cubic scandium(III) oxide [Ia-3], complex formed by substitutional Zr on the Sc site and H at an interstitial site, defect charge 0, C1 point symmetry | HSE06 at r2SCAN's lattice | length of the H–Zr bond at the defect center in a supercell of 80 lattice sites with single-k-point sampling 2.014 angstrom